Calculated properties

Within r2SCAN+rVV10//rev-vdW-DF2, the reaction Mo(N(CH3)2)3* → Mo(N(CH3)2)2* + N(CH3)2* on Si-terminated hexagonal MoSi2(10-11) (remark: this method puts whole depositions too far uphill) is found to have a reaction energy E_rxn, non-interacting separate adsorbates of -0.97 eV.
Within transition-state theory on r2SCAN-D4//PBE0-D3(BJ), the gas-phase reaction AlCl2(StBu) → AlCl2(SH) + Me2C=CH2 (remark: not checked against measurements) is found to have a log10(k∞/s⁻¹) at 200 °C of -5.0, a log10(k∞/s⁻¹) at 300 °C of -1.6 and a log10(k∞/s⁻¹) at 400 °C of 0.8.
Off-center O on Si's site in ZrSi2 in Cmcm (the 4c Si site whose nearest neighbor is Si at 2.60 Å) was studied in RPBE + defect scattering theory (remark: not checked against measurements), where its Δρ0,avg/c in the dilute limit equals 50.7 μΩ cm per at.%.
Within harmonic transition-state theory on r2SCAN+rVV10//rev-vdW-DF2, SiCl(CH3)2(ads) → Si(CH3)2(ads) + Cl(ads) on the Mo(110) surface (remark: the same calculation in rev-vdW-DF2 missed its lab check on barriers; no saddle was found on the path; a reactant or product has no intact minimum) is found to have a 300 °C reverse rate constant per site at unit coverages, log10(k/s⁻¹) of 5.5.
An O atom (bonded to 4 In; 2.98 Å from the defect) at interstitial H (charge -1; as a hydroxyl; nearest metals In at 2.3 Å, In at 2.4 Å, In at 2.4 Å, In at 2.8 Å and In at 2.9 Å) in amorphous multicomponent oxide with In, Ga and Zn cations in a mole ratio of 3:1:2 was studied in LAK on r2SCAN geometries (remark: such values missed their lab check; a learned potential made the glass; it may ionize in a larger cell; metals trap two of the electrons, and in HSE06 such forms are almost never as stable as charge +1), where its C_Q (e²qQ/h) of ¹⁷O equals 1.92 MHz.
Within transition-state theory on optB88-vdW//r2SCAN+rVV10, the reaction C2F3O2* + H2O → CF3COOH + OH* at a full inhibitor layer of CF3COOH (bound by CF3COOH + NH2* → C2O2F3* + NH3; 3.4 per nm²) on amorphous Si3N4 with 4.3×10¹⁴ cm⁻² NH2 and 4.3×10¹⁴ cm⁻² NH (1.16 nm² slab cell, gas phase at 10 Pa) (remark: r2SCAN+rVV10 missed its lab check on layers' densities and losses; a higher saddle may lie on the way; its edge-sharing tetrahedra may be unusually reactive; one patch of a glass that a learned potential made; the loss may only thin the layer; the slab has a lower form) is found to have a log10(r_net / s⁻¹) per site at 150 °C, competing reactions neglected of -1.3, a log10(r_net / s⁻¹) per site at 250 °C, competing reactions neglected of -1.0, a log10(r_net / s⁻¹) per site at 350 °C, competing reactions neglected of -0.9 and a log10(r_net / s⁻¹) per site at 450 °C, competing reactions neglected of -0.7.
Within HSE06 on r2SCAN+rVV10 geometries, layered hexagonal (held flat) AlN with Zn on 6.25% of the cation sites and Mo on 2.08% of the cation sites (stress-free, one quasi-random Al44Zn3MoN48 cell) (remark: not checked against measurements) is found to have a valence band top measured from that of the wurtzite phase, using anion alignment of 0.76 eV and a ΔEc relative to wurtzite (anion-aligned) of 0.09 eV.
A surface Ti atom (bonded to 5 N, and to O of the adsorbate; 0.3 Å above the adsorbate-free surface's top heavy atom; one of 3 alike) beside the adsorbed product of the step RuO4 → RuO3* + O* on bare TiN(100) (coverage 0.86 per nm²) was studied in RPBE ΔSCF on r2SCAN+rVV10 geometries (remark: its lab check passed, but had no case like this; may be in another magnetic state; the product may have lower forms), where its Ti 2p3/2 CLS relative to the substrate component equals 0.41 eV.
hydrogen interstitial (H_i) in a-In-Ga-Zn-O with In:Ga:Zn = 4:1:1 (174-atom supercell, sample 1) was studied in DFT (r2SCAN) (remark: a learned potential made the glass; not checked against measurements), where its mean relative energy of all O-site configurations vs. the lowest-energy structure found, charge +1 equals 1.06 eV and its spread (standard deviation) of the site energies over all O sites, charge state +1 equals 0.44 eV.
The etch step HF(g) → F (on 1 Ir) + H (on 1 Ir) (HF breaking its H-F bond) on bare Ir(111) (1.02 nm² cell) was studied in rev-vdW-DF2//r2SCAN+rVV10 (remark: not checked against measurements), where its initial-state adsorption energy E_ads (negative values indicate binding) equals -0.13 eV and its energy of reaction, separated reactants to product equals -0.12 eV.
Tricarbonyl(trimethylenemethane)ruthenium adsorbed on a full inhibitor layer of butylphosphonic acid (bound by BuPO3H2 → PC4H10O3* + H*; 3.8 per nm²) on clean (001) surface of C54-type TiSi2 (simulation cell cross-section 1.57 nm²) was studied in rev-vdW-DF2//r2SCAN+rVV10 (remark: not checked against measurements; the slab has a lower form), where its energy change on adsorption of the intact molecule (negative if bound) equals -0.62 eV.
Within LC-ωPBE-D3(BJ)/SMD//B3LYP-D4, the aqueous cleavage of the Si-N bond of Si(NH2)2F-NHSiH3 (a cluster model of silicon nitride) by H2F3⁻ (3 further explicit waters, etchant at 1 mol/L, associative path) (remark: this method missed its lab check) is found to have a G_rel of the product complex (25 °C, reference: infinitely separated reactants) of -68.0 kJ mol⁻¹.